## Cu(100) surface carrying 3.9 adsorbed nitrogen atoms per nm², with no termination before adsorption, lateral cell area of 1.01 nm²
r2SCAN+rVV10 results
remark: from a provisional projection
bond-averaged N-Cu ICOHP for added N atoms with Cu coordination number 5: -2.70 eV
average N–Cu ICOBI of added N atoms coordinated to 5 Cu: 0.34